We ran HSE06 (partly with r2SCAN force constants) + T-matrix on a substitutional gold impurity at the carbon site in 4H-SiC (4H polytype, hexagonal (h) C site, charge +1) (remark: not checked against measurements; the defect's scattering is probably a little low; a weak resonance can come from the cell's size; from a small supercell, whose images affect the defect strongly) and found that its resonance frequency for phonon scattering is 1.4 THz.